Formula, Space group, Case, Theory, Remark, Result
CuZn3InS5, P1, -, r2SCAN+rVV10, -, magnetization M 0.00 μ_B/atom
Sc3MgIn, I4mm, (105) surface, r2SCAN+rVV10, -, γ_surf 1.30 J m-2
Ni4PdPt3, P4/mmm, (112) surface, r2SCAN meta-GGA, -, adsorption energy of the undissociated H2 molecule with the r²SCAN meta-GGA -0.23 eV
Cu4ZrS4, I-42m, -, r2SCAN meta-GGA, -, bulk modulus B0 80 GPa
Zr3TiMn8, P3m1, -, r2SCAN meta-GGA, -, bulk modulus B0 84 GPa
NiAsSe3, C2/m, -, r2SCAN+rVV10, -, magnetization M 0.00 μ_B/atom
cubic dysprosium oxide, -, (111) surface, r2SCAN meta-GGA, 4f levels left out, VBM depth below vacuum 5.68 eV
Ba2Au3Pb5, Ibam, (021) surface, r2SCAN meta-GGA, -, workfunction 3.50 eV
Th3Cu11, Immm, -, r2SCAN+rVV10, -, shear modulus 34 GPa; Young's modulus 94 GPa
Zr6Cu16Al7, Fm-3m, (210) surface, r2SCAN meta-GGA, -, γ_surf 2.10 J m-2
Ti6ON2, P-31m, (2-1-11) surface, r2SCAN+rVV10, -, workfunction 4.08 eV
Zr2PbC, P63/mmc, (10-10) surface, DFT (PBEsol), -, workfunction 3.72 eV